First-principles data

[rev-vdW-DF2] Ni interstitial within a freestanding 2H-MoS₂ monolayer (remark: a further charge may be stable): most stable charge with Fermi level in mid gap = 0.00 e
[ωB97X-D3(BJ)] gaseous SiMe2(OMe)2, name: dimethoxydimethylsilane: Si-C distance (center to ligand) = 1.857 Å, Si-O distance (center to ligand) = 1.651 Å, C-Si-C angle = 114 degrees, smallest C-Si-O angle = 105 degrees, largest C-Si-O angle = 112 degrees, O-Si-O angle = 110 degrees
[ωB97X-D3(BJ)] gaseous GaH2F⁻, doublet, anion of: fluorodihydridogallium: Hirshfeld charge on the Ga atom = -0.12 e, Hirshfeld charge on each H atom = -0.22 e, Hirshfeld charge on the F atom = -0.44 e, Hirshfeld spin population on the Ga atom = 0.81, Hirshfeld spin population on each H atom = 0.07, Hirshfeld spin population on the F atom = 0.05
[r2SCAN-D4//ωB97X-D3(BJ)] gas-phase ion-pair formation e⁻ + tBuNHNH2 → NHtBu⁺ (rearranged) + NH2⁻ + e⁻, parent molecule: tert-butylhydrazine (remark: not checked against measurements): thermochemical threshold energy at 0 K = 6.88 eV
[RPBE ΔSCF on r2SCAN+rVV10 geometries] pristine NiAl (110) facet, O atom (bonded to H and C, and to Al of the surface) of intact adsorbed MeOH, coverage 1.08 per nm² (remark: its lab check passed, but had no case like this): core-level O 1s binding energy (from the Fermi level, calibrated to one measured line) = 533.85 eV
[DD-PBE0] Cl_O in amorphous In-Ga-Zn-O (In:Ga:Zn = 2:1:1), at an O site originally bonded to Ga at 1.86 Å, Ga at 1.88 Å, Zn at 2.10 Å, In at 2.14 Å (remark: a learned potential made the glass; not checked against measurements; one site in one model): reaction energy of filling the O vacancy (negative if favourable) (from ½Cl2, charge 0 when empty and +1 when filled, Fermi level at the conduction band minimum) = -1.04 eV, reaction energy of filling the O vacancy (negative if favourable) (from ½Cl2, charge +2 when empty and +1 when filled, Fermi level at the conduction band minimum) = -1.97 eV
[transition-state theory on r2SCAN+rVV10] bare C54 TiSi₂(001) surface, reaction [C4H9S]* + MoO2Cl2 → Cl* + [C4H9S]MoO2Cl at a full inhibitor layer of butanethiol (bound by BuSH → C4H9S* + H*; 5.1 per nm²), 1.57 nm² cell, gas at 10 Pa (remark: not checked against measurements; from a constrained structure, not a true saddle; the slab has a lower form; the true top may be higher; with estimated vibrations): Arrhenius activation energy of the reaction from the adsorbed state (400 °C) = 0.96 eV, log10 of the prefactor of the reaction from the adsorbed state in s⁻¹ (400 °C) = 10.4, log10 of the rate constant of the reaction from the adsorbed state in s⁻¹ (400 °C) = 3.2, log10 of the reaction probability per collision (400 °C) = -9.2
[rev-vdW-DF2//r2SCAN+rVV10] otherwise H-covered 4H-SiC(0001) with bilayer steps, reaction SiF4(g) → SiF3* + F* (dissociative adsorption) at two neighbouring atoms of a step's edge (bare C and bare C), 2.62 nm² cell (remark: r2SCAN+rVV10 missed its lab check on barriers; a barrierless path may exist; a spin crossing wasn't calculated): activation barrier (from the adsorbed state) = 1.12 eV, transition-state energy (relative to the separated reactants) = 0.93 eV, reverse barrier = 1.93 eV, overall barrier (largest rise from any state to a later one) = 1.12 eV